Calculated properties

interstitial O in amorphous In-Ga-Zn oxide (In:Ga:Zn = 5:1:3) (at a site where it rests at charge 0 as a peroxide ion, with O bonded to Ga at 2.03 Å, Zn at 2.14 Å, In at 2.37 Å, and O bonded to Zn at 2.13 Å, Zn at 2.21 Å, In at 2.31 Å) was studied in r2SCAN meta-GGA (remark: a learned potential made the glass; not checked against measurements, and a related check on crystals missed; one site in one model), where its transition level above valence band (0/-2) equals 0.60 eV.
interstitial Cu in amorphous HfSiO4 (energetically preferred site of each cell, arithmetic mean over cells) was studied in HSE06 on r2SCAN geometries (remark: not checked against measurements; a learned potential made the glass), where its transition level above valence band (+2/+1) equals 2.04 eV.
Within HSE06 hybrid DFT, O_i in a-In-Ga-Zn-O (In:Ga:Zn = 2:1:3) (at a site where it rests at charge 0 as a peroxide ion, with O bonded to Zn at 1.99 Å, Zn at 2.01 Å, Zn at 2.41 Å, and O bonded to Zn at 2.05 Å, Zn at 2.18 Å, In at 2.27 Å) (remark: a learned potential made the glass; not checked against measurements, and a related check on crystals missed; one site in one model; includes a lasting rearrangement of the glass) is found to have a transition level above valence band (0/-2) of 1.58 eV.
The point defect Cr(Si) in sinoite (disilicon dinitride oxide) was studied in r2SCAN with HSE06 band edges (remark: less sure for a partly filled d or f shell; the host's gap may be too narrow; this method missed its lab check), where its transition level above valence band (+1/0) equals 1.32 eV, its transition level below conduction band (+1/0) equals 5.30 eV, its transition level above valence band (0/-1) equals 3.73 eV, its transition level below conduction band (0/-1) equals 2.88 eV, its transition level above valence band (-1/-2) equals 5.38 eV and its transition level below conduction band (-1/-2) equals 1.23 eV.
Within DD-r2SCAN, the point defect Sr(Hf) in monoclinic hafnium(IV) oxide (P2_1/c) (M_tot = 1 μ_B at q = +1, M_tot = 0 μ_B at q = 0, metastable state at q = 0) is found to have a transition level above valence band (+1/0) of 1.12 eV and a transition level below conduction band (+1/0) of 5.46 eV.
W on In's site in wurtzite InN (P63mc) was studied in r2SCAN with HSE06 band edges + a hydrogenic model with r2SCAN's band mass (remark: an unsure finite-size correction; spin-orbit coupling matters here, and is left out; less sure for a partly filled d or f shell; this method missed its lab check), where its transition level above valence band (+3/+2) equals 0.63 eV, its transition level below conduction band (+3/+2) equals 0.05 eV, its transition level above valence band (+2/+1) equals 0.66 eV, its transition level below conduction band (+2/+1) equals 0.02 eV, its transition level above valence band (+1/0) equals 0.67 eV and its transition level below conduction band (+1/0) equals 0.01 eV.
The point defect N(i) in 2H-tungsten(IV) sulfide was studied in DD-RSH-CAM (remark: a lower state may be missing; this method missed its lab check), where its transition level above valence band (0/-1) equals 0.69 eV and its transition level below conduction band (0/-1) equals 0.93 eV.
Within r2SCAN with HSE06 band edges, the point defect Co(i) in aluminium arsenide (remark: a lower state may be missing; less sure for a partly filled d or f shell; a charge may not be stable) is found to have a transition level above valence band (+1/0) of 1.83 eV, a transition level below conduction band (+1/0) of 0.26 eV, a transition level above valence band (0/-1) of 1.97 eV and a transition level below conduction band (0/-1) of 0.12 eV.
The Si(Al)-Si(Al) associate in aluminium nitride (lowest-energy configuration for each charge state) was studied in r2SCAN meta-GGA (remark: the pair may not be bound; not checked against measurements), where its transition level above valence band (+2/0) equals 4.24 eV, its pressure coefficient of the transition level's height above the valence band (+2/0) equals 21 meV/GPa and its pressure coefficient of the transition level's depth below the conduction band (+2/0) equals 21 meV/GPa.
Within HSE06 hybrid DFT, the point defect C(i) in zincblende GeSi (remark: a lower state may be missing; this method missed its lab check) is found to have a transition level above valence band (+1/0) of 0.30 eV, a transition level below conduction band (+1/0) of 0.80 eV, a transition level above valence band (0/-1) of 0.91 eV and a transition level below conduction band (0/-1) of 0.18 eV.
Within HSE06 + a hydrogenic model with r2SCAN's band mass, the point defect H(i) in tetragonal barium metatitanate (P4mm) (remark: the perfect host is probably unstable at 0 K; a lower state may be missing; the host's gap is unsure) is found to have a transition level above valence band (+1/0) of 3.37 eV and a transition level below conduction band (+1/0) of 0.00 eV.
The point defect Cd(Zr) in monoclinic zirconium(IV) oxide (lowest-energy configuration for each charge state) was studied in r2SCAN meta-GGA (remark: not checked against measurements), where its transition level above valence band (0/-2) equals 0.55 eV, its pressure coefficient of the transition level's height above the valence band (0/-2) equals 3 meV/GPa and its pressure coefficient of the transition level's depth below the conduction band (0/-2) equals -3 meV/GPa.
Within r2SCAN+rVV10, W-substitutional Ru in freestanding ML 2H-WSe2 (remark: such values missed their lab check) is found to have a transition level above valence band (+2/+1) of -0.32 eV, a transition level below conduction band (+2/+1) of 2.02 eV, a transition level relative to the vacuum level (+2/+1) of -5.66 eV, a transition level above valence band (+1/0) of 0.53 eV, a transition level below conduction band (+1/0) of 1.18 eV and a transition level relative to the vacuum level (+1/0) of -4.82 eV.
Within r2SCAN+rVV10 with HSE06 band edges, interstitial Ru in 2H-MoSe2 (P63/mmc) (remark: a lower state may be missing; less sure for a partly filled d or f shell) is found to have a transition level above valence band (0/-1) of 0.82 eV and a transition level below conduction band (0/-1) of 0.57 eV.
The point defect Co(i) in cubic strontium titanium trioxide (Pm-3m) was studied in DD-RSH-CAM (remark: a lower state may be missing; less sure for a partly filled d or f shell; an unsure finite-size correction; the carriers may be the host's own; a charge may not be stable; this method missed its lab check), where its transition level above valence band (+5/+3) equals 1.00 eV and its transition level below conduction band (+5/+3) equals 3.27 eV.
Within HSE06 on r2SCAN geometries, a single Sn interstitial in amorphous SiOₓ, x = 1.5 (energetically preferred site of each cell, arithmetic mean over cells) (remark: not checked against measurements; the glass is a bond-switching model) is found to have a transition level above valence band (+2/+1) of 0.59 eV and a transition level above valence band (+1/0) of 1.76 eV.
Within HSE06 hybrid DFT, interstitial Ta in 3C-SiC (F-43m) (remark: a lower state may be missing; spin-orbit coupling matters here, and is left out; less sure for a partly filled d or f shell; an unsure finite-size correction; a charge may not be stable; this method missed its lab check) is found to have a transition level above valence band (+5/+4) of 0.36 eV and a transition level below conduction band (+5/+4) of 1.87 eV.
Within r2SCAN meta-GGA, the N(O)-F(O) associate in cubic yttrium sesquioxide (Ia-3) (lowest-energy configuration for each charge state) (remark: the pair may not be bound; not checked against measurements) is found to have a transition level above valence band (+3/+1) of 0.64 eV, a pressure coefficient of the transition level's height above the valence band (+3/+1) of -12 meV/GPa and a pressure coefficient of the transition level's depth below the conduction band (+3/+1) of 39 meV/GPa.
Within HSE06 on r2SCAN geometries, an extra Al atom in amorphous Si4O5N2 (mean over cells' lowest sites) (remark: not checked against measurements; a learned potential made the glass; charge or spin leaves the guest in some cells) is found to have a transition level above valence band (+1/0) of 3.12 eV.
The point defect P(F) in rhombohedral yttrium oxide fluoride was studied in HSE06 hybrid DFT (remark: the host's gap may be too narrow), where its transition level above valence band (+4/+2) equals 3.27 eV, its transition level below conduction band (+4/+2) equals 3.36 eV, its transition level above valence band (+2/0) equals 3.55 eV and its transition level below conduction band (+2/0) equals 3.07 eV.
The point defect P(O) in monoclinic indium gallium zinc oxide (P2/m) (cation-ordered structure, O site coordinated by 2 Ga + 2 Zn, average distance 2.03 Å, total magnetic moment 0 μB for q = +1 and 1 μB for q = 0, metastable configuration for q = +1) was studied in r2SCAN meta-GGA (remark: one charge is never the lowest (negative U); this method missed its lab check), where its transition level above valence band (+1/0) equals 1.14 eV and its transition level below conduction band (+1/0) equals 0.65 eV.
Within rev-vdW-DF2, a vacancy of Mo in free-standing monolayer MoS2 (2H) under 2% biaxial compression (remark: such values missed their lab check) is found to have a transition level above valence band (-1/-2) of 2.10 eV, a transition level below conduction band (-1/-2) of -0.29 eV and a transition level relative to the vacuum level (-1/-2) of -3.97 eV.
The point defect Si(i) in zincblende boron nitride was studied in G0W0 from r2SCAN + r2SCAN relaxation energies (remark: a lower state may be missing; the guest may have taken a host atom's site; an unsure finite-size correction; the host's gap may be too narrow; not converged with the cell's size; not checked against measurements), where its transition level above valence band (+4/+2) equals 1.16 eV and its transition level above valence band (+2/0) equals 3.32 eV.
Within r2SCAN+rVV10 with HSE06 band edges, the point defect Ge(Se) in monoclinic diarsenic triselenide (C2/m) (4i Wyckoff site, 3 As neighbours, mean distance 2.64 Å) (remark: a lower state may be missing; this method missed its lab check) is found to have a transition level above valence band (0/-2) of 0.49 eV and a transition level below conduction band (0/-2) of 0.57 eV.
The point defect Ru(i) in gallium monoarsenide (lowest-energy configuration for each charge state) was studied in HSE06 hybrid DFT, where its transition level above valence band (+1/0) equals 0.59 eV, its pressure coefficient of the transition level's height above the valence band (+1/0) equals 13 meV/GPa and its pressure coefficient of the transition level's depth below the conduction band (+1/0) equals 104 meV/GPa.
The point defect V(Ga) in monoclinic gallium sesquioxide (4-coordinate Ga site, mean Ga–O bond length 1.84 Å, spin-only moments 1 μB (charge -2) and 0 μB (charge -3), charge -3 in a higher-lying local minimum) was studied in r2SCAN meta-GGA (remark: one charge is never the lowest (negative U); this method missed its lab check), where its transition level above valence band (-2/-3) equals 1.47 eV and its transition level below conduction band (-2/-3) equals 1.55 eV.
The point defect N(O) in bromellite (beryllium monoxide) was studied in DD-RSH-CAM (remark: the carriers may be the host's own; a charge may not be stable; the host's gap may be too wide; this method missed its lab check), where its transition level above valence band (+4/+3) equals 1.57 eV, its transition level below conduction band (+4/+3) equals 10.10 eV, its transition level above valence band (+3/+2) equals 2.00 eV and its transition level below conduction band (+3/+2) equals 9.68 eV.
The V(Si)-V(Si) associate in elemental silicon (total magnetic moment 0 μB for q = 0 and 1 μB for q = -1) was studied in DD-r2SCAN (remark: may be a broken-symmetry spin state; the spin is unsure), where its transition level above valence band (0/-1) equals 0.72 eV and its transition level below conduction band (0/-1) equals 0.43 eV.
Within r2SCAN with HSE06 band edges, the point defect P(Si) in beta-trisilicon tetranitride (remark: the host's gap may be too narrow; this method missed its lab check) is found to have a transition level above valence band (+1/-1) of 4.05 eV and a transition level below conduction band (+1/-1) of 1.71 eV.
The point defect In(Sb) in orthorhombic diantimony triselenide (Wyckoff position 4c, coordinated by 5 Se at an average distance of 2.84 Å) was studied in HSE06 hybrid DFT (remark: a charge may not be stable; a lower state may be missing), where its transition level above valence band (0/-2) equals 1.22 eV and its transition level below conduction band (0/-2) equals 0.24 eV.
The point defect In(Ca) in fluorite calcium difluoride was studied in r2SCAN with HSE06 band edges (remark: an unsure finite-size correction; the host's gap may be too narrow; this method missed its lab check), where its transition level above valence band (-1/-3) equals 9.14 eV and its transition level below conduction band (-1/-3) equals 0.31 eV.
Interstitial Cl in MgAl2O4 spinel (Fd-3m) was studied in r2SCAN with HSE06 band edges (remark: a lower state may be missing; not converged with the cell's size; a charge may not be stable; an unsure finite-size correction; the carriers may be the host's own; the host's gap may be too narrow), where its transition level above valence band (+3/+2) equals 0.14 eV and its transition level below conduction band (+3/+2) equals 7.04 eV.